Simulation summary

NiSO₄ (space group Cmcm, #63) / r2SCAN+U / electron density of states mass: 13 m_e / effective density of conduction states at 300 K: 1.1e+21 per cm³ / distance to the next conduction band of its spin: 0.00 eV / hole mass: 1.8 m_e / hole density of states mass: 1.8 m_e / effective density of valence states at 300 K: 6e+19 per cm³
TlGaF₄ (thallium gallium fluoride) (space group C2/c, #15) / DFT (r2SCAN) / electron density of states mass: 0.54 m_e / effective density of conduction states at 300 K: 9.9e+18 per cm³ / distance to the next conduction band: 1.15 eV / hole mass: 5.6 m_e / hole density of states mass: 15 m_e / effective density of valence states at 300 K: 1.5e+21 per cm³
Cs₂Ca₂NpO₆ (cesium calcium neptunium oxide) (space group C2/m, #12) / DFT (r2SCAN) / electron density of states mass: 6.1 m_e / effective density of conduction states at 300 K: 3.8e+20 per cm³ / distance to the next conduction band of its spin: 0.00 eV / distance to the conduction bottom of the other spin: 0.12 eV / hole density of states mass: 28 m_e / effective density of valence states at 300 K: 3.7e+21 per cm³
Ca₄NiO₆ (calcium nickel oxide) (space group R3̄c, #167) / r2SCAN+U / electron density of states mass: 5.0 m_e / effective density of conduction states at 300 K: 2.8e+20 per cm³ / distance to the next conduction band: 0.00 eV / hole mass: 8.2 m_e / hole density of states mass: 12 m_e / effective density of valence states at 300 K: 1.1e+21 per cm³
Ca₃Sb₂ (calcium antimonide) (space group Pnma, #62) / r2SCAN+rVV10 / electron density of states mass: 2.4 m_e / effective density of conduction states at 300 K: 9.6e+19 per cm³ / distance to the next conduction band: 0.00 eV / hole mass: 1.7 m_e / hole density of states mass: 3.6 m_e / effective density of valence states at 300 K: 1.7e+20 per cm³
Al(H₂PO₂)₃ (space group C2/c, #15) / DFT (r2SCAN) / electron density of states mass: 0.96 m_e / effective density of conduction states at 300 K: 2.4e+19 per cm³ / distance to the next conduction band: 0.43 eV / hole mass: 8.6 m_e / hole density of states mass: 9.7 m_e / effective density of valence states at 300 K: 7.6e+20 per cm³
Cs₂VBr₄Cl₂ (space group Fmmm, #69) / r2SCAN+U+rVV10 / electron density of states mass: 1.6 m_e / effective density of conduction states at 300 K: 5.2e+19 per cm³ / distance to the next conduction band of its spin: 0.14 eV / distance to the conduction bottom of the other spin: 0.89 eV / hole mass: 1.3 m_e / hole density of states mass: 2.5 m_e
C₇H₁₃Cl₂N₃OPt (space group P1̄, #2) / r2SCAN+rVV10 / electron density of states mass: 6.1 m_e / effective density of conduction states at 300 K: 3.8e+20 per cm³ / distance to the next conduction band: 0.17 eV / hole mass: 12 m_e / hole density of states mass: 11 m_e / effective density of valence states at 300 K: 8.6e+20 per cm³
HoCuW2O8 (space group P2/c) / DFT (r2SCAN) / electron density of states mass: 4.3 m_e / effective density of conduction states at 300 K: 2.3e+20 per cm³ / distance to the next conduction band: 0.00 eV / hole mass: 3.1 m_e / hole density of states mass: 3.3 m_e / effective density of valence states at 300 K: 1.5e+20 per cm³
KNa3FeH6 (space group R-3m) / DFT (r2SCAN) / electron density of states mass: 0.47 m_e / effective density of conduction states at 300 K: 8.2e+18 per cm³ / distance to the next conduction band: 1.12 eV / hole mass: 12 m_e / hole density of states mass: 25 m_e / effective density of valence states at 300 K: 3.2e+21 per cm³
RbNa₅P₂ (rubidium sodium phosphide) (space group Immm, #71) / r2SCAN+rVV10 / electron density of states mass: 0.13 m_e / effective density of conduction states at 300 K: 1.2e+18 per cm³ / distance to the next conduction band: 1.18 eV / hole mass: 1.1 m_e / hole density of states mass: 3.3 m_e / effective density of valence states at 300 K: 1.5e+20 per cm³
C₈H₁₆N₆O₆S₂ (space group P1̄, #2) / r2SCAN+rVV10 / electron density of states mass: 7.5 m_e / effective density of conduction states at 300 K: 5.2e+20 per cm³ / distance to the next conduction band: 0.54 eV / hole mass: 13 m_e / hole density of states mass: 11 m_e / effective density of valence states at 300 K: 9.6e+20 per cm³